Crystal  System  Method  Remark  aa component of the electronic dielectric tensor  Relative permittivity at optical frequencies for E ∥ b  ε^∞_cc
perovskite-type CaTiO3 in which zirconium replaces 2 of the titanium atoms in 8 formula units  SQS, no configurational averaging, zero stress, space group: P21, pseudocubic axes: a ≤ b ≤ c  DFT (LDA)  the same calculation in PBEsol on the r2SCAN+rVV10 structure missed its lab check; functionals give different space groups  5.81  5.65  5.76
rutile TiO2  (101) film at -2% biaxial strain, space group P21/c, the ideal rutile cell's axes  PBEsol on r2SCAN+rVV10 geometries  this method missed its lab check  7.57  7.48  8.73